[AM05] MgY4Ga3 (P4/mmm): density of states within about 0.2 eV of the Fermi energy = 0.608 states/eV per atom